LDA on r2SCAN+rVV10 geometries run on polar o-phase (Pca21) Hf0.5Zr0.5O2 (001) film with 6 layers of metal ions and vacuum on both sides, c is the polar axis, cation planes alternate between Hf and Zr, top and bottom surfaces each gain 1 NH3 per cell (26 Å²), face names follow the as-cut polarization (remark: not checked against measurements; the film left that phase as it relaxed, and what it became depends on the search; rough, as the bare film leaves this phase) finished: energy of adsorption on the initially bare film, per NH3 (negative when energetically favoured) = -1.961 eV